Simulation summary

r²SCAN+rVV10 run on CaAg6Ge2 in P-3m1, (01-13) surface finished: surface energy = 1.06 J/m2
r²SCAN run on D019 AlLa3, (11-20)-oriented surface finished: surface energy = 0.89 J/m2